Calculated properties

m-zirconium dioxide, Ir(Zr) defect, charge +1, spin 1, about C1 symmetry, nucleus: Ir with 6 O at 1.85 to 2.05 Å, part of the defect and with the most spin by DD-PBE0 on HSE06 geometries (remark: transition-metal guests' couplings missed their lab check; the ground state is unsure; the orbital term is left out, and may be large; the isotropic part lacks core polarization) -> axial ¹⁹³Ir hyperfine coupling b (A∥ = a + 2b) 11.7 MHz
α-aluminum oxide, Ir(Al) defect, charge -1, spin 1/2, about C1 symmetry, nucleus: Ir with 6 O at 2.04 to 2.27 Å, part of the defect and with the most spin by r2SCAN on HSE06 geometries (remark: transition-metal guests' couplings missed their lab check; the orbital term is left out, and may be large; the isotropic part lacks core polarization; in a test radical the isotropic part was over 25% off the all-electron value) -> axial ¹⁹³Ir hyperfine coupling b (A∥ = a + 2b) 19.2 MHz
wurtzite gallium(III) nitride, Irᵢ defect, charge +2, spin 1/2, about Cs symmetry, nucleus: Ir with 3 N at 1.74 to 2.18 Å and 4 Ga at 2.33 to 2.73 Å, part of the defect and with the most spin by HSE06 (remark: transition-metal guests' couplings missed their lab check; this charge is never the stable one; the orbital term is left out, and may be large; the isotropic part lacks core polarization; in a test radical the isotropic part was over 25% off the all-electron value) -> axial ¹⁹³Ir hyperfine coupling b (A∥ = a + 2b) -18.3 MHz